DFT results

According to r2SCAN on r2SCAN+rVV10 geometries, a wurtzite ZnO (10-10) slab model (space group P63mc, 6 cation layers, no substrate) (2×1 cell, with 2 × (O replaced by 2 F) on each face per 34 Å² cell) (remark: not checked against measurements) has a surface energy (mean of both faces, relative to the crystal and free HF and H2O at 0 K) of -0.31 J/m2, an energy relative to the bulk wurtzite (P63mc) phase and free HF and H2O at 0 K of -53.5 meV per cation, an energy change from the bare film (per O replaced by 2 F, taking up HF and giving off H2O, negative if favorable) of -1.493 eV and a magnitude of the difference between its faces' vacuum levels of 0.00 eV.
At the ωB97M-V/SMD//B3LYP-D4 level, the intermediate in the aqueous cleavage of the Y-O bond of YF2(H2O)-OY(OH)2(H2O) (a cluster model of Y2O3) by H2O2 (keeping its O-O bond) (3 further explicit waters, etchant at 1 mol/L, a path on which the metal first binds the new group; at this point: with the bond whole and a new group other than water on the metal) shows a Y-O Wiberg bond order (bond to the leaving group) of 0.49, an intrinsic atomic orbital charge on the central Y of 1.50 e and an intrinsic atomic orbital charge on the leaving O of -0.83 e.
At the r2SCAN+rVV10 level, monoclinic (P21/c) HfO2 with Y on 6.25% of the cation sites and compensating vacancies on 1.56% of the O sites (clamped to the polar phase's (001) plane at -1% biaxial strain, in its own lowest orientation, one quasi-random Hf30Y2O63 cell) shows a mean Born effective charge of Y of 3.93 e, a mean Born effective charge of Hf of 5.11 e and a mean Born effective charge of O of -2.56 e.
At the r2SCAN-D4/SMD//B3LYP-D4 with no outer waters and a literature proton hydration energy level, the reaction [NbOF(OH)3(H2O)]⁻(aq) ⇌ [NbOF(OH)4]²⁻(aq) + H⁺(aq) (remark: the same calculation in ωB97M-V/SMD missed its lab check; the method's mean absolute error on like measurements is 4.0 log units) shows a pKa at 25 °C of 15.1.
According to r2SCAN+rVV10, the removal of one surface atom as SiHCl2(g) on Si(110), with one H on each top Si atom, after adsorbing 3.2 HCl per nm² (1.25 nm² cell) (remark: not checked against measurements; a rebuilt layer, which a real surface needn't reach; an upper bound) has a removal energy (at the easiest site found, with any ligands taken from the surface) of 2.83 eV.
According to LAK, orthorhombic ZrAu3 intermetallic in Pmmn, No. 59 (in the setting with a < b) (remark: not checked against measurements) has a product ρλ of resistivity and mean free path (constant mean free path, along a) of 16.9 ×10⁻¹⁶ Ω m², a product ρλ of resistivity and mean free path (constant mean free path, along b) of 9.43 ×10⁻¹⁶ Ω m², a product ρλ of resistivity and mean free path (constant mean free path, along c) of 19.8 ×10⁻¹⁶ Ω m² and a product ρλ of resistivity and mean free path (constant mean free path, averaged over directions) of 13.9 ×10⁻¹⁶ Ω m².
At the r2SCAN+rVV10 level, polar orthorhombic (Pca21) ZrO2 ((101) film at +2% biaxial strain) shows a mean Bader charge of Zr of 2.69 e and a mean Bader charge of O of -1.35 e.
At the r2SCAN+rVV10 level, bis(ethylcyclopentadienyl)ruthenium adsorbed on a full inhibitor layer of methanethiol (bound by MeSH → CH3S* + ½ H2; 6.3 per nm²) on bare Ru(0001) surface (in-plane cell area 1.57 nm²) (remark: not checked against measurements) shows a molecular adsorption energy (negative if bound) of -0.68 eV.
According to DD-PBE0, interstitial H in amorphous In-Ga-Zn oxide (In:Ga:Zn = 3:1:2) (remark: a learned potential made the glass; not checked against measurements; some of its traps are shallow in r2SCAN, and may ionise in a larger cell) has a standard deviation over samples of the transition level (+1/-1, between each charge's most stable site) of 0.14 eV.
At the optB88-vdW//rev-vdW-DF2 level, SiBrN(CH3)2* dissociation into N(CH3)2* + SiBr* on the silicon-terminated (210) surface of TiSi (b < c < a setting) (remark: the same calculation in rev-vdW-DF2 missed its lab check) shows an activation barrier from the adsorbed reactant of 0.85 eV.
At the optB86b-vdW on r2SCAN geometries level, Ag on Ti's site in Ti5Si3 in P63/mcm (the lowest of the inequivalent sites) (remark: not checked against measurements) shows a solution energy (against bulk Ag and bulk Ti) of 1.79 eV.
According to r2SCAN ΔSCF on r2SCAN+rVV10 geometries, an O atom (bonded to C, and to Zn of the surface) of intact adsorbed HCOOH on bare, unpassivated amorphous InGaZnO4 (coverage = 0.86/nm2) (remark: its lab check passed, but had no case like this; one small patch, and a learned potential made the glass; at best metastable, as a reacted form is lower) has an initial-state part of the O 1s shift (relative to the substrate's own line) of 1.46 eV.